Formula	Symmetry	Case	Method	Remark	Result
SnS<sub>2</sub>	No. 164	1T phase, slip plane (0001), shear direction [-1100], remaining stresses relaxed to zero	r2SCAN+rVV10	the indices depend on the axes' setting, which may be turned 180° about c from the usual one	strain energy (at 1.4% shear strain) 0.1 meV/atom; strain energy (at 3.5% shear strain) 0.9 meV/atom; strain energy (at 7% shear strain) 3.6 meV/atom; strain energy (at 8.8% shear strain) 5.6 meV/atom; strain energy (at 10.5% shear strain) 7.8 meV/atom; strain energy (at 12.2% shear strain) 10.0 meV/atom
gas-phase ligand exchange between MoOCl<sub>3</sub> and SiH<sub>2</sub>Cl<sub>2</sub> to form MoH(O)Cl<sub>2</sub> and SiHCl<sub>3</sub>	-	-	ωB97M-V//ωB97X-D3(BJ)	not checked against measurements	activation enthalpy at 298 K (from separated reactants, doublet path) 46.1 kJ/mol
Ga on Hf's site near the interface of amorphous HfO2 on amorphous InGaZn4O7	-	2.1 Å into the amorphous HfO2 from interface 2, at a site bonded to 8 O	HISS	one site in one model; involves a charge at which the stack's own anions bond to each other; the same calculation in HSE06 missed its lab check	effective correlation energy U (charge +1) 1.44 eV; effective correlation energy U (charge 0) -1.33 eV
MoCl5 adsorbed on chlorinated rutile TiO2(110), with 2.6 terminal Cl and 2.6 bridging Cl per nm²	-	coverage 0.87 per nm², intact	r2SCAN+rVV10	-	net Bader charge on the adsorbate -0.01 e; vacuum level shift on adsorption 0.02 eV; magnitude of the adsorbate's Hirshfeld spin moment 0.96 μB